Crystal  Case  Method  Remark  Result
ZnEt2 adsorbed on bare W(110)  coverage 0.88 per nm², intact  r2SCAN+rVV10  at best metastable, as a reacted form is lower in r2SCAN+rVV10  shortest bond from adsorbate Zn to surface W 2.57 Å; shortest bond from adsorbate C to surface W 2.33 Å; shortest bond from adsorbate H to surface W 2.17 Å; largest Zn-C bond length change upon adsorption 0.318 Å; largest C-H bond length change upon adsorption 0.031 Å; largest change in carbon-carbon bond length on adsorption -0.010 Å
*Al(CH3)F2 → *AlF2 + *CH3 on the Al-terminated (110) facet of Al3Ti  -  harmonic transition-state theory on r2SCAN+rVV10//rev-vdW-DF2  the same calculation in rev-vdW-DF2 missed its lab check on barriers  base-10 logarithm of the forward reaction rate constant in s⁻¹ at 200 °C 6.6; base-10 logarithm of the forward reaction rate constant in s⁻¹ at 300 °C 7.8; base-10 logarithm of the forward reaction rate constant in s⁻¹ at 400 °C 8.5; common logarithm of the rate constant of the back reaction in s⁻¹ per site, at 300 °C and unit coverages 12.9; log10 of the reaction probability per gas-surface collision at 300 °C 0.0